According to HSE06, interstitial C in monoclinic ZrO2 in P21/c (charge -1, spin 1/2, about C1 symmetry) (remark: this charge is never the stable one) has a sum of C atomic spin populations of 0.57 electrons, a sum of O atomic spin populations of 0.30 electrons and a sum of Zr atomic spin populations of 0.14 electrons.

At the transition-state theory on optB88-vdW//r2SCAN+rVV10 level, the reaction N-H* + MoO2Cl2 → N-MoO2Cl* + HCl at a full inhibitor layer of benzenethiol (bound by PhSH + NH2* → C6H5S* + NH3; 3.4 per nm²), less one molecule per cell, on amorphous Si3N4 with 4.3 NH2 and 4.3 NH per 100 Å² of surface (1.16 nm² surface unit cell, gas-phase pressure of 10 Pa) (remark: not checked against measurements; its edge-sharing tetrahedra may be unusually reactive; one patch of a glass that a learned potential made; other bonds change too; the slab has a lower form; with estimated vibrations) shows a log10 of the net rate per site in s⁻¹ at 250 °C, ignoring competing reactions of -1.9, a log10 of the net rate per site in s⁻¹ at 400 °C, ignoring competing reactions of -1.5 and a log10 of the net rate per site in s⁻¹ at 550 °C, ignoring competing reactions of -1.2.

At the r2SCAN with HSE06 band edges level, copper at an interstitial site in disilicon dinitride oxide (Si2ON2) in Cmc2_1 (remark: a lower state may be missing; the carriers may be the host's own) shows an E_ZPL (hole capture, initial charge -1) of 4.43 eV, a reorganisation energy λ for hole capture by a centre of charge -1 of 1.68 eV, a mean phonon energy of the q → q + 1 hole-capture transition with q = -1 of 58 meV, a classical barrier ΔEb for non-radiative hole capture in the -1 charge state of 1.12 eV and a luminescence band width at 300 K for capture of a hole by the defect with charge -1 of 0.82 eV.

At the HSE06 ΔSCF on r2SCAN+rVV10 geometries level, a Cl atom (in ClHHfO; bonded to Hf) of the adsorbed product of the step (O)2HfCl2* + H2O → (O)2HfCl(OH)* + HCl (earlier: HfCl4 binds at O-H and loses Cl as HCl, then the grafted group loses Cl as HCl to another O-H) on hydroxylated (-111) surface of monoclinic HfO2 with 2.3 terminal and 2.3 bridging OH groups per nm² (adsorbate coverage of 0.76 per nm²) (remark: not checked against measurements; the product may have lower forms) shows a Cl 2p3/2 BE shift (reference: Cl attached to Hf in HfCl4 vapor) of -1.77 eV.